Within r²SCAN, CaZnO2 (Pnma) (temperature: 300 K) is found to have a cubic force at classical thermal amplitudes (% of harmonic) of 19, a percent 4-phonon contribution to τ⁻¹ of heat-carrying phonons of 17 and a tunnelling contribution as a percentage of thermal conductivity of 15. Within r²SCAN, Sr3C3Te (P-6m2) is found to have a static dielectric constant of 15.5. Within r2SCAN and r2SCAN+rVV10, Ga2AlSb3 (I-4m2) (remark: signs depend on the cell's orientation) is found to have a Pockels tensor component r13 of -3.65 pm/V and a Pockels tensor component r51 of -3.64 pm/V. Ca4MgTe5 (R-3m) was studied in r2SCAN and r2SCAN+rVV10, where its ω_LO,max equals 246 cm⁻¹.